Simulation summary

When a freestanding sheet of ordered YCI0.75Br0.25 is calculated with r2SCAN (remark: doubtful: it includes the strain energy of another functional's geometry), the mixing energy relative to isostructural YCI and YCBr sheets is 1.046 meV atom⁻¹.
We ran PET-MAD-S 1.6 (machine-learned potential) on a freestanding sheet of ordered YCI0.5Br0.5 and found that its mixing energy relative to isostructural YCI and YCBr sheets is 0.072 meV atom⁻¹.